{"formula": "thermal ALD of Ir on Ir(100) from Ir(acac)(CO)2, then N2H4", "case": "doses: 10 Pa for 2 s then 100 Pa for 10 s, with 5 s purges, acac: acetylacetonate", "xc": "a mean-field microkinetic model on optB88-vdW//rev-vdW-DF2 (worse than guessing on published processes)", "remark": "this model missed its lab check; the model has no sink for the precursor's carbon, so any that stays limits growth; self-limited growth", "net Ir growth per cycle at 400 °C [atoms/nm²]": 2.6}